Simulation summary

MACE-MPA-0 (machine-learned potential) gives Cu2PdAuCe4 [Pmmm] (at 4 GPa) a volume of 20.3 Å³/atom. DFT (PBE) predicts that a sheet of Zr2Ti2Te3Se5 has a formation energy of -1.04 eV/atom. HSEsol predicts that Zr2SrBaO6 [Pmm2] (+1.5% biaxial strain in the (001) plane) has a computed smallest direct gap of 4.920 eV. DFT (PBE) gives TiO2-II (-1.5% biaxial strain in the (100) plane) (remark: doubtful) a mean electron effective mass of 2.10 m_e. In the lab, unstrained TiO2 (anatase, I41/amd) shows an electron mass of 1 m_e (smallest effective mass, slightly oxygen-deficient).